Crystal	Space group	Method	Mean atomic volume [Å³ per atom]
ordered ZrSi0.75Ge0.25	P2/m	PET-OMAD-S (machine-learned potential)	17.9